{"formula": "F-43m 3C-SiC with Te impurities filling 3.7% of the C sites (N_Te = 1.8×10²¹ cm⁻³)", "case": "periodically repeated neutral dopants, lattice constants fixed at the undoped r2SCAN values, no SOC", "xc": "HSE06 on r²SCAN geometries", "remark": "this method missed its lab check", "computed band-gap change ΔEg for jellium electron doping of the pure host to the same carrier concentration [eV]": -0.120, "optical effective mass for the same electron doping modelled by a uniform neutralising background instead of dopants [m_e]": 0.402, "unscreened Drude plasma energy with the dopants replaced by jellium at the same free-electron density [eV]": 3.51}
{"formula": "heavily tellurium-doped Si3Ge (P-4m2) with 4.17% silicon-site substitution (1.5×10²¹ cm⁻³)", "case": "ordered alloy, periodic array of neutral dopants, site beside 2 Si and 2 Ge, at the undoped r2SCAN lattice, site symmetry mm2, no spin-orbit coupling", "xc": "HSE06 on r²SCAN geometries", "remark": "this method missed its lab check; another form is close in energy, and other methods may prefer it", "computed band-gap change ΔEg for jellium electron doping of the pure host to the same carrier concentration [eV]": -0.111}
{"formula": "ZnO (space group P63mc) doped with 1.2×10²¹ cm⁻³ Sc (2.78% of the Zn sublattice)", "case": "periodically repeated neutral dopants, lattice constants fixed at the undoped r2SCAN values, no SOC", "xc": "r2SCAN", "remark": "the same calculation in HSE06 missed its lab check", "computed band-gap change ΔEg for jellium electron doping of the pure host to the same carrier concentration [eV]": -0.025, "optical band gap widening (undoped host, same electron concentration, jellium background) [eV]": 1.335, "optical effective mass for the same electron doping modelled by a uniform neutralising background instead of dopants [m_e]": 0.469, "unscreened Drude plasma energy with the dopants replaced by jellium at the same free-electron density [eV]": 1.86}
{"formula": "As-doped 4H-SiC (P6₃mc, 1.56% of Si sites substituted, 7.6×10²⁰ cm⁻³)", "case": "neutral dopant in a periodic supercell, quasi-cubic site with 4 C neighbors, undoped r2SCAN lattice parameters, 3m site symmetry, without SOC", "xc": "TASK on r²SCAN geometries", "remark": "the same calculation in HSE06 missed its lab check; another form is close in energy, and other methods may prefer it", "computed band-gap change ΔEg for jellium electron doping of the pure host to the same carrier concentration [eV]": -0.020, "optical effective mass for the same electron doping modelled by a uniform neutralising background instead of dopants [m_e]": 0.407, "unscreened Drude plasma energy with the dopants replaced by jellium at the same free-electron density [eV]": 1.60}
{"formula": "Bi-doped SiGe (F-43m, 6.25% of Si sites substituted, 1.5×10²¹ cm⁻³)", "case": "ordered alloy phase, periodic dopants in the neutral charge state, undoped r2SCAN lattice vectors, spin-orbit effects omitted", "xc": "HSE06 on r²SCAN geometries", "remark": "this method missed its lab check", "computed band-gap change ΔEg for jellium electron doping of the pure host to the same carrier concentration [eV]": -0.057}
{"formula": "P-substituted 4H-SiC (P63mc, 2.78% of Si atoms replaced, dopant density 1.3×10²¹ cm⁻³)", "case": "neutral dopant in a periodic supercell, quasi-cubic site with 4 C neighbors, undoped r2SCAN lattice parameters, 3m site symmetry, without SOC", "xc": "HSE06 on r²SCAN geometries", "remark": "this method missed its lab check; another form is close in energy, and other methods may prefer it", "computed band-gap change ΔEg for jellium electron doping of the pure host to the same carrier concentration [eV]": -0.046, "optical effective mass for the same electron doping modelled by a uniform neutralising background instead of dopants [m_e]": 0.427, "unscreened Drude plasma energy with the dopants replaced by jellium at the same free-electron density [eV]": 2.08}
{"formula": "Ge (Fd-3m) with As on 0.781% of the Ge sites (3.4×10²⁰ cm⁻³)", "case": "periodic array of neutral dopants, at the undoped r2SCAN lattice, no spin-orbit coupling, conduction band edge taken at L", "xc": "TASK on r²SCAN geometries", "remark": "the same calculation in HSE06 missed its lab check; the band edge that is followed isn't the host's outermost in this method", "computed band-gap change ΔEg for jellium electron doping of the pure host to the same carrier concentration [eV]": -0.006}
{"formula": "In-doped SiGe (F-43m, 6.25% of Si sites substituted, 1.5×10²¹ cm⁻³)", "case": "ordered alloy phase, periodic dopants in the neutral charge state, undoped r2SCAN lattice vectors, spin-orbit effects omitted", "xc": "r2SCAN", "remark": "the same calculation in HSE06 missed its lab check", "computed hole-induced band gap change in the pristine host (jellium model, equal carrier density) [eV]": 0.032, "optical mass of the pristine host at the same hole density with compensating jellium [m_e]": 0.349, "ħω_p (unscreened, undoped host with jellium background, equal hole density) [eV]": 2.41}
{"formula": "H-substituted SnO2 (P42/mnm, O-site dopant fraction x = 2.08%, N_H = 1.1×10²¹ cm⁻³)", "case": "periodically repeated neutral dopants, lattice constants fixed at the undoped r2SCAN values, no SOC", "xc": "HSE06 on r²SCAN geometries", "remark": "this method missed its lab check", "computed band-gap change ΔEg for jellium electron doping of the pure host to the same carrier concentration [eV]": -0.113, "optical band gap widening (undoped host, same electron concentration, jellium background) [eV]": 1.437, "optical effective mass for the same electron doping modelled by a uniform neutralising background instead of dopants [m_e]": 0.377, "unscreened Drude plasma energy with the dopants replaced by jellium at the same free-electron density [eV]": 2.05}
{"formula": "Si3Ge (P-4m2) with a substitutional In concentration of 7.5×10²⁰/cm³ (2.08% of Si lattice sites)", "case": "ordered alloy, periodic array of neutral dopants, site beside 2 Si and 2 Ge, at the undoped r2SCAN lattice, site symmetry mm2, no spin-orbit coupling", "xc": "TASK on r²SCAN geometries", "remark": "the same calculation in HSE06 missed its lab check; another form is close in energy, and other methods may prefer it", "computed hole-induced band gap change in the pristine host (jellium model, equal carrier density) [eV]": 0.017, "optical mass of the pristine host at the same hole density with compensating jellium [m_e]": 0.316, "ħω_p (unscreened, undoped host with jellium background, equal hole density) [eV]": 1.81}
{"formula": "ZnO (P63mc) with Sb on 6.25% of the Zn sites (2.6×10²¹ cm⁻³)", "case": "periodic array of neutral dopants, at the undoped r2SCAN lattice, site symmetry 1, no spin-orbit coupling", "xc": "r2SCAN", "remark": "the same calculation in HSE06 missed its lab check; another form is close in energy, and other methods may prefer it", "computed band-gap change ΔEg for jellium electron doping of the pure host to the same carrier concentration [eV]": -0.057, "optical band gap widening (undoped host, same electron concentration, jellium background) [eV]": 1.958, "optical effective mass for the same electron doping modelled by a uniform neutralising background instead of dopants [m_e]": 0.583, "unscreened Drude plasma energy with the dopants replaced by jellium at the same free-electron density [eV]": 2.50}
{"formula": "ZnO (P63mc) with Sb on 2.78% of the Zn sites (1.2×10²¹ cm⁻³)", "case": "periodic array of neutral dopants, at the undoped r2SCAN lattice, site symmetry 3m, no spin-orbit coupling", "xc": "HSE06 on r²SCAN geometries", "remark": "this method missed its lab check; another form is close in energy, and other methods may prefer it", "computed band-gap change ΔEg for jellium electron doping of the pure host to the same carrier concentration [eV]": -0.136, "optical band gap widening (undoped host, same electron concentration, jellium background) [eV]": 1.223, "optical effective mass for the same electron doping modelled by a uniform neutralising background instead of dopants [m_e]": 0.437, "unscreened Drude plasma energy with the dopants replaced by jellium at the same free-electron density [eV]": 1.93}
{"formula": "2H-MoS2 (P63/mmc) with As on 1% of the S sites (3.7×10²⁰ cm⁻³)", "case": "bulk layered crystal, periodic array of neutral dopants, at the undoped r2SCAN+rVV10 lattice, no spin-orbit coupling", "xc": "LAK on r²SCAN+rVV10 geometries", "remark": "the same calculation in HSE06 missed its lab check", "computed hole-induced band gap change in the pristine host (jellium model, equal carrier density) [eV]": 0.002, "optical mass of the pristine host at the same hole density with compensating jellium [m_e]": 0.781, "ħω_p (unscreened, undoped host with jellium background, equal hole density) [eV]": 0.807}
{"formula": "2H-MoS2 (P63/mmc) with P on 6.25% of the S sites (2.3×10²¹ cm⁻³)", "case": "bulk layered crystal, periodic array of neutral dopants, at the undoped r2SCAN+rVV10 lattice, no spin-orbit coupling", "xc": "HSE06 on r²SCAN+rVV10 geometries", "remark": "this method missed its lab check", "computed hole-induced band gap change in the pristine host (jellium model, equal carrier density) [eV]": -0.072, "optical mass of the pristine host at the same hole density with compensating jellium [m_e]": 0.862, "ħω_p (unscreened, undoped host with jellium background, equal hole density) [eV]": 1.92}
{"formula": "Re-substituted 2H-MoSe2 (P63/mmc, 3.12% of Mo replaced, N_Re = 5.0×10²⁰ cm⁻³)", "case": "layered bulk, neutral dopants in a periodic supercell, undoped r2SCAN+rVV10 lattice parameters, without SOC", "xc": "LAK on r²SCAN+rVV10 geometries", "remark": "the same calculation in HSE06 missed its lab check", "computed band-gap change ΔEg for jellium electron doping of the pure host to the same carrier concentration [eV]": 0.001}
{"formula": "F-substituted SnO2 (P42/mnm, O-site dopant fraction x = 2.08%, N_F = 1.1×10²¹ cm⁻³)", "case": "periodically repeated neutral dopants, lattice constants fixed at the undoped r2SCAN values, no SOC", "xc": "LAK on r²SCAN geometries", "remark": "the same calculation in HSE06 missed its lab check", "computed band-gap change ΔEg for jellium electron doping of the pure host to the same carrier concentration [eV]": -0.002, "optical band gap widening (undoped host, same electron concentration, jellium background) [eV]": 1.446, "optical effective mass for the same electron doping modelled by a uniform neutralising background instead of dopants [m_e]": 0.407, "unscreened Drude plasma energy with the dopants replaced by jellium at the same free-electron density [eV]": 1.97}